| Formula | System | Theory | Remark | Anharmonic vibrational frequency in the Morse approximation [1/cm] |
|---|---|---|---|---|
| hydroxylated (101) face of α-cristobalite SiO2 with 4.9 OH nm⁻² present as single silanols | band of the O-H stretch of weakly hydrogen-bonded OH bonded to Si (the lower in wavenumber of 2 such; one mode per cell) at the reacting site before the step O-H* + GaMe3 → O-GaMe2* + CH4, 1.6 nm² cell | r2SCAN+rVV10 | such values missed their lab check in r2SCAN+rVV10; rough for a hydrogen-bonded group | 3500 |
| hydroxylated (0001) face of La2O3 in the hexagonal phase with an areal density of 10.0 OH per nm² | band of the O-H stretch of hydrogen-bonded OH bonded to two La and Mo (one mode per cell) at the reacting site after the step O-H* + MoO2Cl2 → O-MoO2Cl* + HCl, 1.2 nm² cell | r2SCAN+rVV10 | such values missed their lab check in r2SCAN+rVV10; one of several forms of this termination; the product may have lower forms; rough for a hydrogen-bonded group | 3379 |
| a-HfO2 with 6.7 surface OH sites per nm² | band of the O-H stretch of hydrogen-bonded OH bonded to two Hf (the higher in wavenumber of 2 such; one mode per cell) at the reacting site after the step O-H* + MoO2Cl2 → O-MoO2Cl* + HCl, 1.2 nm² cell | r2SCAN+rVV10 | such values missed their lab check in r2SCAN+rVV10; one small patch, and a learned potential made the glass; the product may have lower forms; rough for a hydrogen-bonded group | 3460 |
| amorphous InGaZnO4 with 6.9 OH per nm² | band of the O-H stretch of weakly hydrogen-bonded OH bonded to Ga (one mode per cell) at the reacting site before the step O-H* + O-SiH2(NHtBu)* → (O)2SiH2* + tBuNH2 (earlier: SiH2(NHtBu)2 binds at O-H and loses NHtBu as tBuNH2), 1.2 nm² cell | r2SCAN+rVV10 | such values missed their lab check in r2SCAN+rVV10; one small patch, and a learned potential made the glass; rough for a hydrogen-bonded group | 3630 |